r²SCAN run on LiNiN (lithium nickel nitride) [P4/mmm] finished: largest site-resolved magnetic moment = 0.66 μB, net magnetization = 0.00 T, abs(P(EF)) = 0.00 %, energy advantage of parallel spin alignment over the best alternative arrangement = -12.7 meV per magnetic atom
r2SCAN+rVV10 run on Zr4AsTe5 [C2/m] (remark: another defect is cheaper) finished: lowest E_f (antisite pair) = 1.52 eV